Crystal	Symmetry	Case	Theory	Remark	Result
cubic perovskite SrFeO3	Pm-3m	+4.5% uniaxial strain along [001]	vdW-DF	-	volume 12.1 A^3/atom
Co4MnNi3B4	Amm2	-	hybrid DFT (HSE06)	-	E_form -0.21 eV/atom
Ag2ZnGeTe4	No. 121	-	BEEF-vdW	-	E_form -0.15 eV/atom
RbNbTe2	No. 187	-	DFT-PBEsol	-	calculated band gap 0.60 eV
TiTaWGa	No. 216	-	DFT-PBEsol	-	volume 15.9 A^3/atom
Be4IrAl	No. 216	-	PET-OMAD-S (machine-learned potential)	-	longitudinal sound velocity vl (polycrystalline) 6.930 km s⁻¹; polycrystalline shear wave velocity 4.402 km s⁻¹; Debye characteristic temperature from elastic data 682.0 K
Ba2CaSnSeS3	No. 6	-	DFT (r2SCAN)	-	average electron effective mass 0.47 m₀
Y2SSe2	No. 71	on the lattice of Sc2SSe2	M06-SX	-	calculated direct band gap 1.913 eV
Mg2HfTaN4	No. 10	-	DFT (r2SCAN)	-	density of electronic states g(E) within roughly 0.2 eV on either side of the Fermi level 0.193 states/eV per atom
La6IrO12	R-3	+1.6% uniaxial strain along [0001]	DFT-PBEsol	-	magnetic moment per atom 0.16 Bohr magnetons per atom
InAl2N3	No. 156	+2% uniaxial strain along [0001]	DFT (r2SCAN)	-	energy relative to the unstrained structure 5.396 meV atom⁻¹; applied uniaxial stress (σ > 0 for tension) 7.359 GPa
Ga4Pb	No. 87	on the lattice of Al4Pb	optB88-vdW	doubtful: the pseudopotential, basis or grid may have caused an error; without LO-TO splitting	highest-frequency Γ mode without LO–TO splitting 153 cm^-1
YHBrI	No. 186	at 2 GPa	evGW@r2SCAN	-	calculated band gap 5.25 eV
Ca2SCl2	No. 164	-	HSE06+D3	-	volume 26.2 A^3/atom
Cd5S3Te2	No. 119	-	DFT (r2SCAN)	-	hole effective mass (harmonic mean over directions) 0.298 m₀
BaSrZnCd3Al2Si2	No. 1	-	DFT (r2SCAN)	-	density of electronic states g(E) within roughly 0.4 eV on either side of the Fermi level 0.260 states/eV per atom; maximum zone-centre vibrational frequency of the computational cell 358.4 cm^-1; mixing energy relative to Sr2ZnCd3Al2Si2 and Ba2ZnCd3Al2Si2 in the C2 structure 4.565 meV atom⁻¹